Calculated properties

compound  symmetry  case  method  remark  volume [Å³/atom]
CSe2  Pbcn  -  MACE-MPA-0+D3(BJ) (machine-learned potential)  doubtful: it relaxed to a cell whose proportions differ from the given one's by over 8%  28.5
Hg2CdSTe2  I-4m2  -  PBEsol  -  31.3
SiGe  I-4m2  -  r²SCAN  -  16.9
Co2Cu3Mo  P-6m2  -  MACE-MPA-0 (machine-learned potential)  -  12.3
Sr4Li3Sn  Pmm2  -  r²SCAN  doubtful: the cell isn't fully relaxed  37.9
Ni2RhW  I4/mmm  -1.5% (100) biaxial strain  MACE-MPA-0 (machine-learned potential)  -  12.8
SrGeF6  Fm-3m  -  PBEsol  -  18.6
Rh12V3Zr  Im-3m  -  PBEsol  -  13.8
AlGa4N2As3  R3m  -  PET-OMat-S (machine-learned potential)  -  18.3
ZnMg3Se2Te2  R3m  -  r²SCAN  -  28.6
InRuTiSc  P4mm  -  BEEF-vdW  -  18.4
VTaNb3N5  Cm  -1% (001) biaxial strain  PET-OMAD-S (machine-learned potential)  -  10.1